Calculated properties

Cs$_{3}$IrF$_{6}$(010) slab (space group C2/m), 12.8 Å film; r2SCAN+rVV10+SOC (remark: doubtful: it includes the strain energy of another functional's geometry); E$_{surf}$: 0.35 J/m^2
Cu2GeSSe2 (space group Imm2); PBEsol; cell volume per atom: 20.1 Å³/atom
LiO$_{8}$ (space group P-1), K$_{Li}$, 1 in 4; optB88-vdW (remark: doubtful: the average over energy may be far from the value at the Fermi level itself, and can even change the other way); DOS near E$_{F}$ (about ±0.4 eV): 0.311 states/eV per atom
ordered Hf$_{0.5}$Zr$_{0.5}$As$_{0.5}$P$_{0.5}$(11-20) slab (space group R3m), 7.3 Å film; PBEsol; calculated energy gap: 0.00 eV
Ga5N2PAs2 (space group R3m); PBEsol; K$_{0}$: 93 GPa
FeCuO (space group P4/nmm); r2SCAN (remark: not the ground state); net magnetic moment μ: 1.29 Bohr magnetons per atom
Ruddlesden-Popper Ba$_{2}$SnO$_{4}$(100) slab, 6.2 Å film; HSE06; avg. NN distance r$_{NN}$: 2.215 Å; film thickness measured between the outermost atomic centers: 4.157 Å; minimum interatomic distance: 2.032 Å
SrCaNCl (space group R3m), (11-20) surface, 7.5 Å film; SCAN+rVV10; valence band maximum below the vacuum level: 2.75 eV
D022 NbAl3 (space group I4/mmm); r2SCAN+D3(BJ)-ATM+SOC; DOS near E$_{F}$ (about ±0.4 eV): 0.158 states/eV per atom
Co$_{4}$NiCu (space group R3), Ni$_{Co}^{×}$ (next to 8 Co, 2 Cu and 2 Ni), 24-atom cell; r2SCAN; mean outward relaxation of the nearest neighbours around the defect: 0.001 Å; greatest distance moved by any host atom: 0.028 Å
RuNi$_{4}$Si$_{10}$ (space group R-3m), Ge$_{Si}$ (site 4 of 5), 10% Ge; r2SCAN; DOS near E$_{F}$ (about ±0.4 eV): 0.252 states/eV per atom
WVO$_{4}$(110) slab (space group I4$_{1}$md), 7.1 Å film; r2SCAN; DOS near E$_{F}$ (about ±0.2 eV): 0.289 states/eV per atom
Rh$_{3}$Cu(11-20) slab (space group R-3m), 5.3 Å film; r2SCAN; avg. NN distance r$_{NN}$: 2.531 Å; film thickness measured between the outermost atomic centers: 3.804 Å; minimum interatomic distance: 2.505 Å
MgTiAu$_{4}$(010) slab (space group Cmmm), 12.9 Å film; PBEsol; E$_{surf}$: 1.76 J/m^2
PdPbF$_{6}$ (space group R-3), O$_{F}$, 1 in 24; HSE06 (remark: doubtful); calculated largest E$_{g}$ near the Fermi energy: 2.934 eV
Al$_{7}$P$_{3}$As$_{4}$ (space group R3m), As$_{Al}^{×}$ (site 1 of 7), 42-atom cell; LDA; calculated largest E$_{g}$ near the Fermi energy: 0.391 eV; calculated highest occupied to lowest unoccupied eigenvalue gap: 0.296 eV
HfZrMo(100) slab (space group I4mm), 5.0 Å film; PBEsol; E$_{surf}$: 2.08 J/m^2
Ta$_{2}$WN$_{3}$ (space group P-6m2), V$_{W}^{×}$, 24-atom cell, from the pure elements; r2SCAN; E$_{f}$: -0.48 eV
Sc5TiRu6 (space group Cmmm), neutral Ru vacancy (next to 6 Ru, 6 Sc and 2 Ti), 36-atom cell; HSE06; DOS near E$_{F}$ (about ±0.4 eV): 0.479 states/eV per atom
Y$_{2}$Co$_{3}$Rh (space group R-3m); MACE-MPA-0 (machine-learned potential) (remark: not the ground state); shear modulus (VRH average): 35.10 GPa; Hill-averaged Young's modulus: 95.26 GPa; elastic constant C$_{11}$: 162.1 GPa; elastic constant C$_{12}$: 94.43 GPa; elastic constant C$_{13}$: 83.17 GPa; elastic constant C$_{33}$: 155.8 GPa
Ti6GeSi2 (space group P31m), Hf substituting for Ti (11-fold site), 1 in 18; r2SCAN; DOS near E$_{F}$ (about ±0.4 eV): 0.625 states/eV per atom
Li2O (space group Fm-3m), Sb substituting for Li, 1 in 16; LDA (remark: doubtful: it includes the strain energy of another functional's geometry); energy of substitution: 6.09 eV
HfNi$_{2}$ZnAl$_{4}$ (space group I4/mmm); r2SCAN; a-axis length: 3.971 Å; lattice parameter c: 14.40 Å
AgCu$_{2}$ (space group C2/m), Au$_{Ag}$ (13-fold site), 1 in 12; PBEsol; a-axis length: 3.941 Å; cell parameter along the b axis: 3.933 Å; lattice parameter c: 15.38 Å; average nearest-neighbor distance at the 13-coordinate dopant site: 2.821 Å; ΔV/V (per-atom volumes): 0.088 %
YPt$_{2}$Al$_{3}$ (space group P-3m1), V$_{Pt}^{×}$, 54-atom cell; r2SCAN (remark: doubtful); DOS near E$_{F}$ (about ±0.4 eV): 0.360 states/eV per atom
LiAgSO$_{4}$(100) slab (space group I-4), 10.1 Å film; PBEsol; calculated minimum vertical band gap: 2.840 eV
Sc$_{2}$CoAl$_{8}$ (space group P4/mmm), Al$_{i}^{×}$, 33-atom cell, from the pure elements; r2SCAN; E$_{f}$: 1.54 eV
ordered W$_{0.875}$Mo$_{0.125}$ (space group R-3m); r2SCAN+SOC; DOS near E$_{F}$ (about ±0.4 eV): 0.419 states/eV per atom
Mg2CdHgSe4 (space group I-42m), Bi substituting for Se, 1 in 16; TM; calculated largest E$_{g}$ near the Fermi energy: 0.376 eV; calculated highest occupied to lowest unoccupied eigenvalue gap: 0.000 eV
MnFeAl$_{2}$, (110)-cut slab, about 8 Å thick; PBEsol+DMFT; maximum long-time d-shell magnetic moment in the paramagnetic phase: 2.947 Bohr magnetons; maximum instantaneous local moment of a d shell: 3.210 Bohr magnetons
WMo$_{2}$Se$_{3}$Te$_{3}$ (space group Cm), isolated sheet, 1 layer; HSE06+D3; cleavage energy: 0.34 J/m^2
Ti4O5 (space group I4/m), (001) surface, 4.1 Å film; PBEsol; work function φ: 2.45 eV